| Crystal | Symmetry | System | Theory | Result |
|---|---|---|---|---|
| Ga5Al2Sb7 | No. 119 | under uniaxial strain of +1.2% in the [001] direction | hybrid DFT (HSE06) | a 4.333 Å; c-axis lattice parameter 43.46 Å; ρ 5.106 g/cm³; average nearest-neighbour interatomic distance 2.665 Å; shortest bond length from Sb to its first coordination sphere 2.662 Å; maximum first-shell bond length around antimony 2.673 Å |
| CoMn | No. 62 | - | MACE-MPA-0 (machine-learned potential) | ΔHf 0.00 eV per atom |